| crystal | symmetry | case | method | remark | result |
|---|---|---|---|---|---|
| polar orthorhombic (Pca21) HfO2 with Cr on 18.8% of the cation sites and compensating vacancies on 4.69% of the O sites | - | fully relaxed Hf26Cr6O61 supercell, one special quasi-random structure | DFT-HSE06 | not checked against measurements | a-axis lattice parameter 5.201 Å; lattice parameter b 5.016 Å; c-axis lattice parameter 5.046 Å |
| gaseous MoCl5(NMe3)⁻ | - | triplet, anion of: pentachloro(trimethylamine)molybdenum | B2GP-PLYP-D3(BJ)//ωB97X-D3(BJ) | the singlet is spin-contaminated, so the true gap is probably about twice this | electronic energy difference (singlet minus triplet) 0.37 eV |
| Cu2O(100) with 5.6 bridging OH/nm² (model of native copper oxide) | - | reaction MoOF4 → MoOF3* + F*, 1.43 nm² surface unit cell | r²SCAN+rVV10 | - | Bader charge of the reacting Cu atom at the transition state 0.72 e; Bader charge of the reacting O atom at the transition state -1.19 e; Bader charge of the reacting Mo atom at the transition state 2.60 e; Bader charge of the reacting F atom at the transition state -0.81 e |
| wurtzite GaN with B on 16.7% of the cation sites | - | (0001) film at -2% biaxial strain, one quasi-random Ga40B8N48 cell, uniform polarization reversal through the layered hexagonal structure | DFT (LDA) | - | ferroelectric polarization Ps along c, half of the total reversal 2P_s 153.1 μC cm⁻² |
| gas-phase dissociation GaMe2(OtBu) → GaMe2 + OtBu | - | - | r²SCAN-D4//ωB97X-D3(BJ) | not checked against measurements | dissociation energy at 0 K 3.92 eV |
| bixbyite In2O3 | - | W(In)-V(In), q = 0, In sites with In–O = 2.18 Å (×6) and In–O = 2.13–2.23 Å (×6), respectively | DFT-r2SCAN | - | Bader charge on a single O atom at 1.4 Å from the defect centre -1.08 e; Bader charge on a single O atom at 1.5 Å from the defect centre -1.17 e; Bader charge on a single O atom at 2.7 Å from the defect centre -1.27 e; 2-atom average of the O net atomic charge (Bader) at 2.8 Å from the defect center -1.21 e; Bader charge on a single In atom at 2.9 Å from the defect centre 1.92 e; Bader charge on a single In atom at 3.0 Å from the defect centre 1.93 e |
| CH3C(CH3)NCCH2 adsorbed on the Ni/Si termination of NiSi(111) | - | - | RPBE//rev-vdW-DF2 | the same calculation in rev-vdW-DF2 missed its lab check | formation energy taking CH4(g), NH3(g) and H2(g) as reference states 6.33 eV |
| gas-phase ligand-exchange reaction WCl6 + Si2H6 → WHCl5 + SiH3SiH2Cl | - | - | PBE0-D3(BJ)//ωB97X-D3(BJ) | not checked against measurements; part of the path wasn't followed, so the barrier may be higher | enthalpy barrier at 298 K with respect to the free reactants on the singlet potential energy surface 79.9 kJ/mol |
| AlMe2Cl adsorbed on bare monoclinic HfO2(-111) | - | undissociated, 0.76 molecules/nm² | r²SCAN+rVV10 | - | total Bader charge summed over the adsorbate atoms, net of nuclear charge 0.11 e; adsorption-induced vacuum level shift 0.11 eV |
| Al | Fm-3m | cleavage through a sheet of Mn on Al sites in the (111) plane, 3.63 Mn per nm² or 1 per 4 primitive cells of the plane, neutral cell, cut between atomic planes 2.30 Å apart, with Mn in the crystal before cleaving | DFT-r2SCAN | - | Mn Bader charge -0.24 e; closest Mn-Al contact 2.778 Å; atomic magnetic moment of manganese 3.34 μB; dilation normal to the plane of the sheet -0.06 Å |
| the reactant complex of the gas-phase abstraction CuCl + SiCl3 → Cu + SiCl4 | - | doublet | ωB97X-D3(BJ) | - | r(Cu–Cl) of the scissile bond 2.09 Å; Mayer bond order of the reaction's scissile Cu–Cl bond 1.00; Si–Cl separation for the bond created by the reaction 4.04 Å; Si-Cl Mayer bond order (bond formed by the reaction) 0.07 |
| first intermediate in the aqueous cleavage of the Si-Sb bond of SiH2(OH)-SbH2 (a cluster model of antimony-doped silicon) by OH⁻ | - | 3 further explicit waters, etchant at 1 mol/L, associative path; at this point: adduct | ωB97M-V/SMD//B3LYP-D4 | - | Wiberg bond order between the central Si and the leaving Sb 0.46; IAO-derived charge of the silicon center 1.20 e; net atomic charge of the leaving Sb from IAO population analysis -0.37 e |
| clean TiN (100) facet | - | reaction RuCp2 → C10H9Ru* + H* (by C-H scission, with the H going to the surface's N; RuCp2 = bis(cyclopentadienyl)ruthenium) at a full inhibitor layer of butanal (bound by butanal → C4H7O* + ½ H2; 5.6 per nm²), less one molecule per cell,, 1.78 nm² slab cell, gas phase at 10 Pa | transition-state theory on r²SCAN+rVV10 | not checked against measurements; a spectator ligand has slipped on or left its metal; an unconfirmed saddle; with estimated vibrations | log10 of the prefactor of the reaction from the adsorbed state in s⁻¹ at 250 °C 12.8; base-10 logarithm of the unimolecular rate constant from the adsorbed state in s⁻¹ at 250 °C -19.0 |
| BSG dielectric containing four boron atoms per 15 silicon atoms (represented by Si30B8O72) | - | reaction B-O + NH3 → B-NH2 + H-O of one molecule with one B-O bond, one representative bond, r = 1.36 Å, attacked atom B (neighbors O ×3), leaving atom O (neighbors B ×1, Si ×1, bond angle 145°) | rev-vdW-DF2 on r²SCAN+rVV10 geometries | barely checked against measurements; the glass is a bond-switching model; other bonds change too; probably about 0.2 eV too low, to judge by coupled cluster on molecules; includes the molecule's move from another atom, where it may react more easily | activation barrier ΔE‡ referenced to the molecule's most stable precursor state at the bond 1.79 eV |
| Mo(110) with adsorbed MoHBr3 | - | - | rev-vdW-DF2 | some starts fell apart, so it may be short-lived | shortest Mo_ads–Mo_surf distance 2.48 Å; minimum adsorbate–surface Br–Mo distance 2.71 Å; minimum adsorbate–surface H–Mo distance 1.91 Å; longest intra-adsorbate Mo-Br bond length 2.95 Å; d_Mo–H of the adsorbed species 1.85 Å |
| homogeneous gas reaction OsO4 + NH3 → OsO2(NH2O)(OH) (addition route) | - | - | CCSD(T)//ωB97X-D3(BJ) | not checked against measurements; its basis overbinds saddles with such heavy atoms, so the barrier is probably too low | enthalpy barrier at 298 K with respect to the free reactants on the singlet potential energy surface 163.1 kJ/mol |